Simulation summary

Within hybrid DFT (HSE06), neutral V<sub>Mo</sub> in trigonal MoWS<sub>3</sub>Se [P3m1, #156] (24-atom simulation cell) is found to have a calculated ε(lowest unoccupied) − ε(highest occupied) of 0.130 eV and a largest atomic spin magnetic moment of 0.000 μB.
Neutral Se<sub>W</sub> in hexagonal MoWSe<sub>2</sub>Te<sub>2</sub> [P-6m2, #187] (24-atom simulation cell) was studied in hybrid DFT (HSE06) (remark: doubtful: the step to a band edge, which was taken from another method's bands, may not hold here), where its calculated ε(lowest unoccupied) − ε(highest occupied) equals 0.000 eV.
orthorhombic Zn<sub>2</sub>NiMnTe<sub>4</sub> [Pmm2, #25] (+2% biaxial strain in the (001) plane, {001} in the parent tetragonal cell) was studied in DFT (PBE) (remark: doubtful: the moment doesn't fit the electron count, so bands are partly filled on this k-mesh), where its calculated ε(lowest unoccupied) − ε(highest occupied) equals 0.000 eV.
Neutral Ga<sub>i</sub> in monoclinic Ga<sub>5</sub>As<sub>4</sub>Sb [Cm, #8] (30-atom simulation cell) was studied in PBEsol+D3, where its calculated ε(lowest unoccupied) − ε(highest occupied) equals 0.000 eV.
Within DFT (r2SCAN), neutral V<sub>Ge</sub> (site 3 of 5) in monoclinic SnSi<sub>4</sub>Ge<sub>5</sub> [Cm, #8] (30-atom simulation cell) is found to have a calculated ε(lowest unoccupied) − ε(highest occupied) of 0.000 eV.
As<sub>Si</sub> in cubic Si [Ia-3, #206] (1.56% As doping) was studied in GFN1-xTB (tight binding), where its calculated ε(lowest unoccupied) − ε(highest occupied) equals 0.000 eV.
Within DFT (PBE), Si substituting for Ga (site 1 of 3) in GaAlSb2 [P3m1] (11.1% Si) is found to have a calculated ε(lowest unoccupied) − ε(highest occupied) of 0.000 eV.
Neutral In<sub>Ga</sub> (site 2 of 2) in trigonal Ga<sub>5</sub>InAs<sub>6</sub> [P31m, #157] (36-atom simulation cell) was studied in DFT-LDA, where its calculated ε(lowest unoccupied) − ε(highest occupied) equals 0.069 eV.
As<sub>Ge</sub> (site 2 of 7) in rhombohedral Ge<sub>7</sub>Si [R3m, #160] (3.57% As doping) was studied in optB88-vdW, where its calculated ε(lowest unoccupied) − ε(highest occupied) equals 0.000 eV.
Te<sub>P</sub> (site 1 of 2) in trigonal In<sub>3</sub>P<sub>2</sub>Sb [P3m1, #156] (1 in every 8 substituted) was studied in PBE+D4, where its calculated ε(lowest unoccupied) − ε(highest occupied) equals 0.000 eV.
Within DFT (r2SCAN), W<sub>Zr</sub> (6-fold site) in cubic Ru<sub>2</sub>Zr<sub>4</sub>N [Fd-3m, #227] (1 in every 16 substituted) is found to have a calculated ε(lowest unoccupied) − ε(highest occupied) of 0.000 eV.
Within DFT (PBEsol), Mg<sub>Cu</sub> in chalcopyrite GaCuSe<sub>2</sub> [I-42d, #122] (12.5% Mg doping) is found to have a calculated ε(lowest unoccupied) − ε(highest occupied) of 0.000 eV.